* BaBi6O4(PO4)4 (No. 2), electrons: HSE06 + spin-orbit coupling Seebeck coefficient at 300 K (doping 1e+18 per cm³) -683 μV/K, Seebeck coefficient at 300 K (doping 1e+19 per cm³) -484 μV/K, Seebeck coefficient at 300 K (doping 1e+20 per cm³) -286 μV/K, Seebeck coefficient at 300 K (doping 1e+21 per cm³) -89 μV/K
* Y3InO6 (yttrium indium oxide) (No. 148), holes: r2SCAN + spin-orbit coupling Seebeck coefficient at 300 K (doping 1e+18 per cm³) 747 μV/K, Seebeck coefficient at 300 K (doping 1e+19 per cm³) 549 μV/K, Seebeck coefficient at 300 K (doping 1e+20 per cm³) 351 μV/K, Seebeck coefficient at 300 K (doping 1e+21 per cm³) 152 μV/K
* Y3Au3Sb4 (I-43d), electrons: r2SCAN + spin-orbit coupling (remark: The undoped crystal's own electrons and holes change the coefficient by 10 μV/K or more up to 10¹⁸ per cm³ at 600 K and up to 10¹⁹ at 900 K, and the second set's often at heavier doping and lower temperature too. Those values hang on the gap, and on giving electrons and holes the same relaxation time. r2SCAN usually makes a gap too narrow. HSE06 gives these bands a gap of 0.86 eV) Seebeck coefficient at 300 K (doping 1e+18 per cm³) -423 μV/K, Seebeck coefficient at 300 K (doping 1e+19 per cm³) -235 μV/K, Seebeck coefficient at 300 K (doping 1e+20 per cm³) -117 μV/K, Seebeck coefficient at 300 K (doping 1e+21 per cm³) -30 μV/K
* PdSeO3 (P21/m), holes: r2SCAN + spin-orbit coupling (remark: The undoped crystal's own electrons and holes change the coefficient by 10 μV/K or more up to 10¹⁸ per cm³ at 900 K, and the second set's often at heavier doping and lower temperature too. Those values hang on the gap, and on giving electrons and holes the same relaxation time. r2SCAN usually makes a gap too narrow. HSE06 gives these bands a gap of 2.80 eV) Seebeck coefficient at 300 K (doping 1e+18 per cm³) 626 μV/K, Seebeck coefficient at 300 K (doping 1e+19 per cm³) 428 μV/K, Seebeck coefficient at 300 K (doping 1e+20 per cm³) 236 μV/K, Seebeck coefficient at 300 K (doping 1e+21 per cm³) 86 μV/K
* sodium monosilicide (No. 15), holes: r2SCAN + spin-orbit coupling Seebeck coefficient at 300 K (doping 1e+18 per cm³) 602 μV/K, Seebeck coefficient at 300 K (doping 1e+19 per cm³) 403 μV/K, Seebeck coefficient at 300 K (doping 1e+20 per cm³) 207 μV/K, Seebeck coefficient at 300 K (doping 1e+21 per cm³) 64 μV/K
* GaSiTe (R-3m), electrons: HSE06 + spin-orbit coupling Seebeck coefficient at 300 K (doping 1e+18 per cm³) -479 μV/K, Seebeck coefficient at 300 K (doping 1e+19 per cm³) -284 μV/K, Seebeck coefficient at 300 K (doping 1e+20 per cm³) -114 μV/K, Seebeck coefficient at 300 K (doping 1e+21 per cm³) -46 μV/K
* SrNbO2N (Ima2), electrons: r2SCAN + spin-orbit coupling Seebeck coefficient at 300 K (doping 1e+18 per cm³) -430 μV/K, Seebeck coefficient at 300 K (doping 1e+19 per cm³) -238 μV/K, Seebeck coefficient at 300 K (doping 1e+20 per cm³) -88 μV/K, Seebeck coefficient at 300 K (doping 1e+21 per cm³) -54 μV/K
* Ca5Si2N6 (No. 15), electrons: HSE06 + spin-orbit coupling Seebeck coefficient at 300 K (doping 1e+18 per cm³) -391 μV/K, Seebeck coefficient at 300 K (doping 1e+19 per cm³) -202 μV/K, Seebeck coefficient at 300 K (doping 1e+20 per cm³) -67 μV/K, Seebeck coefficient at 300 K (doping 1e+21 per cm³) -37 μV/K